First-principles data

[optB88-vdW//rev-vdW-DF2] reaction Mo(CH2CHCH2)Cp(CO)2* → MoCp(CO)2* + CH2CHCH2* on Mo(110) precovered with 4.6 H per nm², slab area 1.75 × 10⁻¹⁴ cm² per cell (remark: the same calculation in rev-vdW-DF2 missed its lab check on clean surfaces' barriers; only an estimate, as no saddle converged): transition-state energy relative to the gas-phase reactant = -4.68 eV
[RPBE//rev-vdW-DF2] *CH₃CH(CH₃)CH(CH₃)CH₃ → *CH₃CH(CH₃)C(CH₃)CH₃ + *H over Ru(10-15): transition-state energy relative to the gas-phase reactant = 1.13 eV
[optB88-vdW//rev-vdW-DF2] formation of ScCl₂* and Cl* from ScCl₃* on the Al/Sc-terminated Al₃Sc(111) slab with Al preadsorbed at an areal density of 16.4 nm⁻², slab area 1.16 × 10⁻¹⁴ cm² per cell (remark: the same calculation in rev-vdW-DF2 missed its lab check on clean surfaces' barriers; the barrier may be too high, as the path starts above the reactants' lowest state; the surface itself rearranges; the layer rearranges into a lower form than its reference): transition-state energy relative to the gas-phase reactant = -1.81 eV, ΔEa,app (covered − clean), with gas-phase reference states = 0.53 eV
[r2SCAN+rVV10//rev-vdW-DF2] the reaction Si3H8* → SiH3SiH2* + SiH3* on Si-terminated C49-TiSi2(021) (axes a < c < b) (remark: the same calculation in rev-vdW-DF2 missed its lab check; further bonds break past the saddle): transition-state energy relative to the gas-phase reactant = -0.90 eV
[rev-vdW-DF2] the reaction HCHO* → HCO* + H* on Ir(111) precovered with 13.6 F per nm², 1.03 nm² cell (remark: this method missed its lab check on clean surfaces' barriers; any barrier to entering the layer is left out): transition-state energy relative to the gas-phase reactant = -1.12 eV
[rev-vdW-DF2] the reaction HCOOH* → HCOO* + H* on Rh(111) precovered with 9.9 CO per nm², 1.01 nm² cell (remark: this method missed its lab check on clean surfaces' barriers; the barrier may be too high, as the path starts above the reactants' lowest state; any barrier to entering the layer is left out): transition-state energy relative to the gas-phase reactant = 0.09 eV
[r2SCAN+rVV10//rev-vdW-DF2] MoO₂Cl₂* → MoOCl₂* + O* on Cl-precovered, Si-terminated tetragonal MoSi₂(112) (8.1 Cl/nm²), slab area 1.24 × 10⁻¹⁴ cm² per cell (remark: the same calculation in rev-vdW-DF2 missed its lab check on clean surfaces' barriers; the layer has a lower arrangement that the search missed; the surface itself rearranges; the layer rearranges into a higher form than its reference, and a lower one may exist; may include a further rebuilding of the surface): transition-state energy relative to the gas-phase reactant = -1.27 eV, ΔEa,app (covered − clean), with gas-phase reference states = 1.80 eV
[optB88-vdW//rev-vdW-DF2] reaction Co(iPr-amd)2* → Co(iPr-amd)* + iPr-amd* on Co/Si-terminated CoSi(100), iPr-amd: N,N'-diisopropylacetamidinate (remark: the same calculation in rev-vdW-DF2 missed its lab check; the barrier may be far too high, as the path may not begin at the reactant's lowest pose; only an estimate, as no saddle converged): transition-state energy relative to the gas-phase reactant = -3.10 eV